Computed values

WC run on Mg3La [Pm-3m] (remark: without LO-TO splitting) finished: highest-frequency Γ mode without LO–TO splitting = 220 cm^-1
TM run on HfZr2Al [I4/mmm] finished: heat of formation = -0.25 eV/atom
PET-OMat-S (machine-learned potential) run on ZrSc5C3 [Cm] finished: B0 = 79 GPa
DFT-PBEsol run on Li2ScBS4 [I-4] finished: static k value = 8.2
DFT-PBEsol run on AgSn2Bi3 [Cc] finished: heat of formation = 0.17 eV/atom
DFT (r2SCAN) run on Ga3AlAs3Sb [R3m], shear strain of +3.6% between the [0001] and [1-100] directions finished: computed band gap = 0.30 eV
DFT-PBEsol run on Mg2Cd3S3Se2 [R3m] finished: computed band gap = 0.92 eV
r2SCAN-L run on half-Heusler TiCoSb [F-43m], -3% strain applied along the [110] axis finished: computed smallest direct gap = 1.672 eV
PET-OMAD-S (machine-learned potential) run on InAl2P3 [P3m1] finished: volume per atom = 22.0 Å³ per atom
DFT (LDA) run on Cs2NaScH6 [Fm-3m] finished: computed smallest direct gap = 2.352 eV
DFT (r2SCAN) run on LaNiAl4Ge2 [R-3m], (0001) in-plane biaxial strain of +2% finished: strain along the (0001) plane normal = -1.033 %
SG4 run on Sn2Ge2RuP4 [P1] finished: volume per atom = 19.5 Å³ per atom
HSE06+D3(BJ) run on HfZrS3Te [Cm], (100) in-plane biaxial strain of +0.75% finished: computed smallest direct gap = 0.560 eV, energy difference ΔE with respect to the unstrained lattice = 1.212 meV atom⁻¹, average of the two in-plane principal stresses (tension taken as positive) = 1.097 GPa
SevenNet-l3i5 (machine-learned potential) run on IrPtNi2Si2 [P4mm] finished: volume per atom = 12.8 Å³ per atom
DFT-PBEsol run on In3Ga2AlP6 [C222] finished: B0 = 75 GPa
r2SCAN+rVV10 run on NiSnSeS2 [C2/m] finished: ρ = 4.586 g/cm^3, average distance from each atom to its closest neighbor = 2.310 Å, cell parameter a = 15.00 Å, length of lattice vector b = 3.499 Å, unit-cell edge length c = 9.637 Å, lattice parameter β (conventional cell) = 113.4 degrees